{"formula": "Fm-3m Ag(111) on P63/mcm Ti5Si3(10-10), fit 2", "xc": "r²SCAN+rVV10", "W_sep [J m⁻²]": 2.86, "shortest interatomic distance across the interface [Å]": 2.59, "work function difference (film minus the substrate) [eV]": 0.691}